DFT results

r2SCAN meta-GGA predicts that La2ZrFe9 (R-3m) (remark: metallic, and in good metals electrons carry most of the heat) has a bulk over shear modulus of 2.67, a longitudinal sound speed of 4.55 km/s, a transverse sound speed of 2.27 km/s, a mean sound speed of 2.55 km/s, a Debye temperature of 302 K and a minimum lattice thermal conductivity of 0.80 W/(m K). r2SCAN meta-GGA gives LaScPt2 (Amm2) an electrons per atom (filled shells, Pt 5d) of 9.0 and a band centre from the Fermi level (filled shells, Pt 5d) of -3.44 eV. HSE06 hybrid DFT gives Li4TlSbO6 (C2/m) a computed band gap of 2.8 eV. r2SCAN meta-GGA predicts that Ba4Pd2Cu (Cm) has a states at the Fermi level of 0.52 per eV per atom.